compound & symmetry & system & observed & theory & remark & result \\
\hline
wolframite InTaO4 & P2/c & Pt substituting for In, 25% Pt & - & hybrid DFT (HSE06) & - & calculated largest eigenvalue gap in the neighborhood of the Fermi level 1.521 eV; calculated energy gap between occupied and unoccupied states 1.521 eV; net magnetic moment of the simulation cell (spin only) 1 Bohr magnetons; maximum local spin moment 0.597 Bohr magnetons \\
AlGa$_2$AsSb$_2$ & C222 & Sn incorporated on the As sublattice, 25% Sn & - & hybrid DFT (HSE06) & - & calculated largest eigenvalue gap in the neighborhood of the Fermi level 0.375 eV; calculated energy gap between occupied and unoccupied states 0.000 eV \\
trigonal Rb$_3$KNa$_2$Bi$_2$ & #156 & tin-on-bismuth substitution ($\mathrm{Sn_{Bi}}$) (site 1 of 2), substitution level 1/8 & - & hybrid DFT (HSE06) & - & calculated largest eigenvalue gap in the neighborhood of the Fermi level 0.349 eV; calculated energy gap between occupied and unoccupied states 0.349 eV; net magnetic moment of the simulation cell (spin only) 3 Bohr magnetons; maximum local spin moment 0.503 Bohr magnetons \\
Al$_3$In$_2$P$_2$As$_3$ & C2 & neutral As-on-Al antisite defect (site 2 of 2), 30-atom cell & - & LC-ωPBE & - & calculated largest eigenvalue gap in the neighborhood of the Fermi level 4.660 eV; calculated energy gap between occupied and unoccupied states 4.660 eV \\
HfMg$_2$O$_4$ & I4$_1$/amd & neutral Mg-on-Hf antisite defect, 28-atom cell & - & DFT (PBEsol) & - & calculated largest eigenvalue gap in the neighborhood of the Fermi level 4.201 eV; calculated energy gap between occupied and unoccupied states 0.000 eV \\
SnNb2O6 & C2/c & - & optical gap = 2.3 eV (powder, diffuse reflectance) & optB86b-vdW & - & calculated largest eigenvalue gap in the neighborhood of the Fermi level 1.767 eV; calculated energy gap between occupied and unoccupied states 1.767 eV \\
AuPb$_2$I$_7$ & P$\bar{1}$ & neutral Pb vacancy, 30-atom cell & - & hybrid DFT (HSE06) & doubtful & calculated largest eigenvalue gap in the neighborhood of the Fermi level 1.435 eV \\
Li2BaSrSb2 & P-3m1 & neutral Sr-on-Li antisite, 24-atom cell & - & hybrid DFT (HSE06) & - & calculated largest eigenvalue gap in the neighborhood of the Fermi level 1.280 eV; calculated energy gap between occupied and unoccupied states 0.000 eV \\